DFT results

At the DFT-r2SCAN level, Sc3AgC (space group I4/mcm) shows a DOS at the Fermi level of 0.96 per eV per atom.

According to DFT-r2SCAN, YMg3Pd4 (space group P4/mmm, #123) has a DOS at the Fermi level of 0.31 per eV per atom.

According to DFT-r2SCAN, HfFeNiAl (space group F-43m, #216) has a DOS at the Fermi level of 0.42 per eV per atom.

At the DFT-r2SCAN level, Sr4InP (space group P4/mmm, #123) shows a DOS at the Fermi level of 0.45 per eV per atom.

According to r2SCAN+rVV10, LiNb2OTe4Cl10 (space group P1) has a DOS at the Fermi level of 0.22 per eV per atom.

At the DFT-r2SCAN level, PtAg4Au (space group P4/mmm, #123) shows a DOS at the Fermi level of 0.32 per eV per atom.

At the DFT-r2SCAN level, Sc2RhIn8 (space group P4/mmm, #123) shows a DOS at the Fermi level of 0.35 per eV per atom.

According to DFT-r2SCAN, V4CoRu5 (space group P4/mmm, #123) has a DOS at the Fermi level of 0.75 per eV per atom.

According to DFT-r2SCAN, MgNbRhIr (space group F-43m, #216) has a DOS at the Fermi level of 0.81 per eV per atom.

According to DFT-r2SCAN, Cu2Cr3HfSe8 (space group R-3m) has a DOS at the Fermi level of 0.31 per eV per atom.

At the DFT-r2SCAN level, Ti6Ir2N (space group C2/m, #12) shows a DOS at the Fermi level of 0.83 per eV per atom.

At the DFT-r2SCAN level, Yb2In (space group Pnma, #62) shows a DOS at the Fermi level of 1.49 per eV per atom.

At the DFT-r2SCAN level, Mg6Si2N (space group Fm-3m, #225) shows a DOS at the Fermi level of 0.42 per eV per atom.

According to DFT-r2SCAN, ZrTi2Ni6 (space group P-1, #2) has a DOS at the Fermi level of 0.61 per eV per atom.

At the DFT-r2SCAN level, Sr2Cu3AuAl4 (space group P-4m2, #115) shows a DOS at the Fermi level of 0.45 per eV per atom.

According to DFT-r2SCAN, CoNiAs (space group Pnma) has a DOS at the Fermi level of 0.30 per eV per atom.